Simulation summary

| Compound | Space group | System | Method | Result |
|---|---|---|---|---|
| Ca3NbN3 | Cmcm | - | HSE06 | computed band gap 1.20 eV |
| C20H12ClO2PS | P-1 | - | HSE06 | computed band gap 3.45 eV |
| Mg8RhIn2 | Immm | - | r2SCAN | permittivity at 633 nm (ε1) -12; permittivity at 633 nm (ε2) 33 |
| CaCo2GeAs | I4mm | - | r2SCAN | resistivity times mean free path along worst axis 19.8 ×10⁻¹⁶ Ω m² |
| Ca2RuF8 | C2/m | - | r2SCAN shifted to the HSE06 gap | onset of direct absorption at 1 per μm 4.13 eV; computed onset above band gap 1.23 eV; onset of direct absorption at 10 per μm 6.22 eV; direct absorption at 589 nm 0.00 per μm; efficiency of an ideal solar cell 0.5 μm thick by direct absorption 0.2 % |
| Sr2HoCu2GaO7 | Ima2 | - | r2SCAN | formation energy -2.38 eV per atom |
| Ag15InSn4 | P4/mmm | Mössbauer hyperfine parameters of 119Sn | r2SCAN | mean isomer shift against CaSnO3 or SnO2 2.14 mm/s |
| Mn2Pt9Cu | P4/mmm | - | r2SCAN | volume 14.8 Å³ per atom |